DFT results

Task: estimate the RPBE result for a Si• dangling bond, back-bonded to O, O and Ge, near the SiO<sub>2</sub>/Ge(001) interface (1.1 Å into the amorphous SiO2 from interface 2, total charge 0, reaction: Si• + NH3 → Si-NH2 + H) (remark: one path at one site in one model; the bonds that change differ from those named; the released atom ends up bonded, not free; not checked against measurements).
Answer: TS energy referenced to the separated reactants, neutral dangling bond and gas-phase NH<sub>3</sub> 0.85 eV

Task: estimate the LC-ωPBE result for a near-interface Ga dangling bond backed by three As, HfO<sub>2</sub> on GaAs(110) (1.0 Å into the GaAs from interface 2, the lower (110) face of GaAs against HfO2, total charge 0, reaction: Ga• + NH3 → Ga-NH2 + H) (remark: one path at one site in one model; the released atom ends up bonded, not free; not checked against measurements).
Answer: TS energy referenced to the separated reactants, neutral dangling bond and gas-phase NH<sub>3</sub> 1.10 eV and energy of the reaction-path end point relative to the neutral dangling bond and NH<sub>3</sub> at infinite separation -0.10 eV